Simulation summary

Compound; Space group; System; Method; Result; experimental value
Zr2CsP2; #139; -; PET-OMat-S (machine-learned potential); "shear modulus (Hill average) 10.62 GPa; Young's modulus (Hill average) 28.50 GPa; elastic constant C11 70.10 GPa; elastic constant C12 57.43 GPa; elastic constant C13 2.13 GPa; elastic constant C33 41.13 GPa"; -
ordered Ba0.5Sr0.5TiO3; #225; at 20 GPa; LDA; calculated band gap 1.86 eV; Ba0.5Sr0.5TiO3 (alloy, Pm-3m): optical gap = 3.96 eV (film)
ordered Hf0.4Ti0.6N; #71; +0.8% biaxial strain in the (001) plane; PBEsol; "density of states within about 0.2 eV of the Fermi level 0.378 states/eV per atom; energy relative to the unstrained cell 2.275 meV/atom; mean in-plane stress, positive in tension 4.407 GPa"; -
TaSi2C3; #156; -; PBE; volume 11.8 Å³/atom; -